Hf₃V₂N₅ (space group R-3m, no. 166) by DFT-PBE => a 3.145 Å, unit-cell parameter c 37.10 Å, ρ_calc 11.09 g/cm³, average nearest-neighbor distance 2.180 Å, shortest V–neighbor distance in the first coordination shell 2.072 Å, longest V bond length in the first coordination shell 2.208 Å